| crystal | symmetry | system | theory | remark | result | observed |
|---|---|---|---|---|---|---|
| Mg2LaSnGe | - | (100)-oriented film, thickness ≈ 9 Å, In substituted for the outermost Mg | DFT (r2SCAN) | doubtful | density of states within about 0.2 eV of the Fermi level 0.496 states/eV per atom | - |
| monoclinic Rb3K3Cd6As4P2 | No. 12 | - | PET-OMat-S (machine-learned potential) | - | volume 31.8 Å³ per atom | - |
| monoclinic TaW2MoAs6 | No. 8 | neutral Ta-on-As antisite defect (next to 1 As, 1 Mo, 2 Ta and 1 W), supercell size: 30 atoms | DFT (r2SCAN) | - | mean outward shift of the defect site's first shell of neighbours -0.021 Å; largest shift of a host atom 0.173 Å | - |
| monoclinic Ta2AgCuAl2 | No. 6 | - | DFT (r2SCAN) | - | lattice constant a 5.044 Å; lattice constant b 8.208 Å; lattice constant c 5.103 Å | - |
| rhombohedral HgSnBi2 | No. 166 | (11-20) slab, 8.8 Å thick | DFT (PBEsol) | - | work function 4.37 eV | - |
| orthorhombic NbFeGe | No. 62 | (0 1 0) slab, 7.6 Å thick | DFT (r2SCAN) | - | mean distance to the nearest neighbour 2.454 Å; distance between the film's outermost nuclei 6.384 Å; shortest distance between two atoms 2.338 Å | - |
| hexagonal KTl | No. 194 | (10-10) slab, 13.9 Å thick | DFT (r2SCAN) | - | surface energy 0.36 J/m² | - |
| trigonal IrGe4 | No. 152 | Pt substituting for Ir, 1 out of 6 | BLYP | doubtful: it includes the strain energy of another functional's geometry | substitution energy 0.04 eV | - |
| monoclinic W2SeTe3 | No. 8 | isolated sheet, 3L | MVS | doubtful | ionization potential 4.31 eV | - |
| orthorhombic Ca6RhPt | No. 38 | neutral Ca self-interstitial, supercell size: 24 atoms | DFT (r2SCAN) | - | largest shift of a host atom 0.845 Å | - |
| tetragonal Ni5AsTe2 | No. 139 | isolated sheet, layer number N = 1 | r²SCAN+D3(BJ) | - | formation energy -0.13 eV per atom | - |
| CdSnP2 | P-4m2 | - | hybrid DFT (HSE06) | - | calculated band gap 0.74 eV | CdSnP2 (I-42d): band gap = 1.2 eV |
| FeGaGe | Fddd | (010) surface, 6.4 Å film | DFT (PBEsol) | - | work function 4.34 eV | - |
| Ta4MoVC6 | C2/m | - | DFT (LDA) | - | density of states within about 0.4 eV of the Fermi level 0.432 states/eV per atom | - |
| hexagonal Ta2NbVN4 | No. 187 | - | SevenNet-0 (machine-learned potential) | - | lowest optical phonon at the zone centre (negative if imaginary) 58.23 cm⁻¹ | - |
| orthorhombic HfFe5B2 | No. 71 | - | hybrid DFT (HSE06) | - | density of states within about 0.4 eV of the Fermi level 0.267 states/eV per atom; spin polarisation near the Fermi level 1.35 %; largest spin moment on one atom 2.666 μB | - |
| monoclinic KGeF2Cl | No. 11 | - | DD-PBE0 | - | calculated widest gap near the Fermi level 6.285 eV; calculated gap between filled and empty levels 6.285 eV | - |
| Pd8CuIn2 | - | (100)-oriented film, thickness t ≈ 13 Å (ordered-cell indices), Ga substitution at the outermost In sites | hybrid DFT (HSE06) | doubtful: this k-mesh is coarse for a metal | work function 4.69 eV | - |
| orthorhombic NbRu3Ni2Al4 | No. 38 | (0 1 0) slab, 4.2 Å thick | HISS | doubtful | density of states within about 0.2 eV of the Fermi level 0.374 states/eV per atom | - |
| cubic RhCu7 | No. 225 | neutral Cu vacancy (next to 12 Cu), supercell size: 32 atoms | hybrid DFT (HSE06) | doubtful: the k-mesh, or the interpolation on it, may be too coarse | density of states within about 0.4 eV of the Fermi level 0.311 states/eV per atom | - |
| Ba3Y4O9 | R3 | Pb substituting for Y (site 2 of 4), 1 in 8 | WC | doubtful: the moment doesn't fit the electron count, so bands are partly filled on this k-mesh | net spin moment of the cell 0.875 μB; largest spin moment on one atom 0.179 μB | - |
| monoclinic Y4Os2Ni2SiGe7 | No. 8 | - | hybrid DFT (HSE06) | doubtful: this method may have relaxed the cell to another structure than the given one | volume 18.3 Å³ per atom | - |
| rhombohedral Sc3In2Al2N7 | No. 160 | O substituting for N (site 7 of 7), 3.57% O-doped | optB88-vdW | - | calculated widest gap near the Fermi level 1.045 eV; calculated gap between filled and empty levels 0.000 eV | - |
| 1T-TiSe2 | - | - | r²SCAN+D3(BJ) | - | density of states within about 0.4 eV of the Fermi level 0.301 states/eV per atom | - |